Calculated properties

At the r2SCAN+rVV10 level, the reaction Se-Se + HF → Se-F + H-Se of one molecule with one Se-Se bond in vitreous As$_2$Se$_3$ (at one 2.37 Å bond picked as typical, with the attacked Se bonded to 1 Se and 1 As, and the leaving Se to 1 Se and 1 As at an angle of 90° to the bond, at the transition state) (remark: a learned potential made the glass; other bonds change too) shows a Bader atomic charge Q of the attacked selenium centre of 0.13 e, a Bader charge of the leaving selenium of -0.34 e, a Bader charge of the fluorine from the molecule of -0.68 e and a QTAIM charge of the transferred H atom of 0.27 e.